Formula, Symmetry, System, Method, Remark, Result, measured
TaRh₅, Cmmm, -, PBEsol, without LO-TO splitting, ω_max(Γ) 249 1/cm, -
Tl₂AgRhCl₆, Fm3̄m, -, SCAN, doubtful, direction-averaged hole mass mh (harmonic mean) 2.140 m_0, -
La2CuSn6, Amm2, -, r2SCAN, -, a 4.550 angstrom; b-axis lattice constant 4.497 angstrom; lattice parameter c 23.82 angstrom; ρ 7.181 g/cm^3; average nearest-neighbor distance 2.846 angstrom; shortest Cu–X distance (X in the first shell) 2.514 angstrom, -
ZrTa₆C₇, C2/m, ε_biax = +2% in the (001) plane, PBEsol, -, computed band-gap energy 0.00 eV, -
Ti₃Si₅Ge, C2, -, PET-MAD-S 1.6 (machine-learned potential), -, bulk modulus K 129 GPa, -
In₄N₂PSb, R3m, -, vdW-DF-C09, -, D(E) averaged from about 0.2 eV below to about 0.2 eV above EF 0.203 states/eV per atom, -
MgCd₃SeTe₃, P3m1, "-3.6% biaxial strain parallel to (0001), zero out-of-plane strain", r2SCAN, -, energy at which optical absorption first reaches 10 per micrometre 3.017 eV; spectral reflectance at 589 nm 22.60 %; refractive index at 589 nm 2.808; extinction coefficient at 589 nm 0.111; refractive index at 193 nm 1.803; extinction coefficient at 193 nm 2.157, -
TiGaPt₁₀P₂, I4/mmm, -, r2SCAN, -, ρ 16.66 g/cm^3; average nearest-neighbor distance 2.539 angstrom; a 5.563 angstrom; lattice parameter c 13.72 angstrom; ⟨d⟩ from the Ga site to its 12 NNs 2.796 angstrom, -
SrZn₄Ge₃, P4/mmm, -, r2SCAN+D3(BJ), -, D(E) averaged from about 0.2 eV below to about 0.2 eV above EF 0.199 states/eV per atom, -
TaNbVN₃, P3m1, "+1.5% biaxial strain parallel to (0001), zero out-of-plane strain", PBEsol, -, D(E) averaged from about 0.2 eV below to about 0.2 eV above EF 0.144 states/eV per atom; energy difference ΔE with respect to the unstrained lattice 10.77 meV atom⁻¹; mean biaxial stress (tension positive) 11.67 GPa, -
Sn3PtS3Se5, P3m1, -, v2-sregTM, -, electron effective mass 0.51 m_0, -
C₁₀H₁₀Br₄N₂Pt, C2/m, strained +4.5% in shear between [001] and [010], rVV10, -, computed band-gap energy 0.61 eV, -
Sr₂MgTe₃, P3̄m1, -, PBEsol, -, bulk modulus K 40 GPa, -
ZrTaSe₄, P3̄m1, -, LDA, doubtful: it includes the strain energy of another functional's geometry, ΔHf -1.04 eV per atom, -
Cd₃Hg₄SSe₆, Cm, -, PBEsol, -, ΔHf -0.35 eV per atom, -
LuIrAl, P6̄2m, -, PBEsol+SOC, -, D(E) averaged from about 0.2 eV below to about 0.2 eV above EF 0.622 states/eV per atom, -
Mg3WNi12, P4/mmm, -, SevenNet-l3i5 (machine-learned potential), -, C44 82.77 GPa; Hill-averaged Poisson ratio 0.329; isotropic aggregate VP 5.349 km s⁻¹; polycrystalline shear wave velocity 2.702 km s⁻¹; Debye temperature ΘD from the average sound velocity 394.0 K, -
C6H6N4O2, P-1, -1% biaxial strain in the (100) plane, HSE06+D3(BJ), doubtful, electron effective mass 2.67 m_0, -
BaBiSe₂F, P4/nmm, -, evGW0@r2SCAN, -, computed min. direct gap 0.761 eV, -
Pt₂NiAl₃, P4̄m2, at a pressure of 8 GPa, EAM (force field), -, atomic volume 15.4 A^3/atom, -
TiNb₂Pb, P4₂/mmc, -, PET-OMat-S (machine-learned potential), doubtful: the cell is unstable against strain in DFT, C44 17.94 GPa; Hill-averaged Poisson ratio 0.436; isotropic aggregate VP 3.935 km s⁻¹; polycrystalline shear wave velocity 1.321 km s⁻¹; Debye temperature ΘD from the average sound velocity 166.9 K, -
MoFeGa, I4mm, -, r2SCAN, doubtful, D(E) averaged from about 0.2 eV below to about 0.2 eV above EF 0.683 states/eV per atom; mean Fermi velocity ⟨vF⟩ 3.200 10⁵ m/s; arithmetic mean of the Voigt and Reuss shear moduli 104.0 GPa; polycrystalline Young's modulus (Hill) 270.3 GPa; C11 351.5 GPa; C12 140.9 GPa, -
GaBiSe₂, R3̄m, lattice parameters set to GaBiTe₂ values, HSE06, -, computed band-gap energy 0.47 eV, -
WSnSeS₃, -, two-dimensional structure, SOGGA, -, ΔHf -0.32 eV per atom, -
Ca2Zn7Al, P-4m2, -, PBEsol, -, ρ 5.151 g/cm^3; average nearest-neighbor distance 2.630 angstrom; ⟨d⟩ from the Ca site to its 16 NNs 3.279 angstrom, -
BaGa2B2Se7, R32, -, TM, -, ΔHf -0.45 eV per atom, -
RuNi₃, Pm3̄m, lattice parameters set to RuPd₃ values, PET-OMat-S (machine-learned potential), -, arithmetic mean of the Voigt and Reuss shear moduli 34.23 GPa; polycrystalline Young's modulus (Hill) 82.20 GPa; C11 80.67 GPa; C12 28.36 GPa; C44 40.97 GPa; Hill-averaged Poisson ratio 0.201, -
LaPdInGa₂, Imm2, ε_biax = +4.5% in the (100) plane, vdW-DF-C09, -, D(E) averaged from about 0.2 eV below to about 0.2 eV above EF 0.591 states/eV per atom, -
CdI₃, C2, ε_biax = +1.6% in the (100) plane, PET-MAD-S 1.6 (machine-learned potential), -, energy difference ΔE with respect to the unstrained lattice 0.919 meV atom⁻¹; mean biaxial stress (tension positive) 0.197 GPa, -
InS, Fm3̄m, at a pressure of 1.5 GPa, LDA, doubtful: it includes the strain energy of another functional's geometry, H − H(I4/mmm) 65.66 meV atom⁻¹, -
4H-Ge, -, -, PET-OMat-S (machine-learned potential), -, arithmetic mean of the Voigt and Reuss shear moduli 41.10 GPa; polycrystalline Young's modulus (Hill) 98.45 GPa; C11 113.2 GPa; C12 31.02 GPa; C13 17.96 GPa; C33 128.1 GPa, "Ge (Fd-3m): shear modulus 55 GPa (polycrystal, 298 K), Young's modulus 131.6 GPa (isotropic aggregate from single-crystal elastic data)"
cubic Laves phase LaAl₂, Fd3̄m, -, mBEEF, -, ΔHf -0.55 eV per atom, formation enthalpy -36 kcal/mol (298 K)